Simulation summary

When a (110) slab of Heusler Cu2TiIn is calculated with r2SCAN, the ΔE_Cl* (r2SCAN) is -2.108 eV.
We ran r2SCAN on a (20-1) slab of CoCr2Se4 [C2/m] (slab: large) and found that its ΔE_Cl* (r2SCAN) is -0.15 eV, its H2O adsorption energy using the regularized-restored SCAN (r²SCAN) functional is -0.84 eV and its difference in adsorption energy (Cl minus H2O) at the r2SCAN level is 0.69 eV.
We ran r2SCAN on the (110) surface of CoBe [Pm-3m] (slab: large) and found that its ΔE_Cl* (r2SCAN) is -1.815 eV.
When a (011) slab of Nd3Ag4Sn4 [Immm] (slab: large) is calculated with r2SCAN, the ΔE_Cl* (r2SCAN) is -1.91 eV.
We ran r2SCAN on a (3-2-12) slab of HfTi6N7 [R-3] and found that its ΔE_Cl* (r2SCAN) is -2.461 eV.
We ran r2SCAN on a (021) slab of Cu3InO6 [Cmmm] and found that its ΔE_Cl* (r2SCAN) is 0.68 eV.
When a (0001) slab of NiZn5 [P-62m] (slab: large) is calculated with r2SCAN, the ΔE_Cl* (r2SCAN) is -1.11 eV, the OH adsorption energy using the regularized-restored SCAN (r²SCAN) functional is -0.43 eV and the difference in adsorption energy (Cl minus OH) at the r2SCAN level is -0.673 eV.
When a (110) slab of Cu3Ru4O12 [Im-3] is calculated with r2SCAN, the ΔE_Cl* (r2SCAN) is -0.59 eV.
When the (110) surface of Hf6Ni16Ge7 [Fm-3m] (slab: large) is calculated with r2SCAN, the ΔE_Cl* (r2SCAN) is -2.66 eV, the OH adsorption energy using the regularized-restored SCAN (r²SCAN) functional is -2.30 eV and the difference in adsorption energy (Cl minus OH) at the r2SCAN level is -0.355 eV.
When a (110) slab of B2 IrAl (slab: large) is calculated with r2SCAN, the ΔE_Cl* (r2SCAN) is -0.914 eV.
When a (10-11) slab of ZrCu2P2 [P-3m1] (slab: large) is calculated with r2SCAN, the ΔE_Cl* (r2SCAN) is -1.21 eV.
When BaAl3Si [I4mm] is calculated with r2SCAN, the ΔE_Cl* (r2SCAN) is -2.561 eV.
When a (010) slab of HfTi3N [Pmn21] is calculated with r2SCAN, the ΔE_Cl* (r2SCAN) is -3.116 eV.
We ran r2SCAN on a (110) slab of full-Heusler Co2MnSi and found that its ΔE_Cl* (r2SCAN) is -1.921 eV.
We ran r2SCAN on a (10-12) slab of TiCuSn [P63mc] and found that its ΔE_Cl* (r2SCAN) is -2.349 eV.
When a (0001) slab of Mg2RuGa [P63/mmc] (slab: large) is calculated with r2SCAN, the ΔE_Cl* (r2SCAN) is -2.075 eV.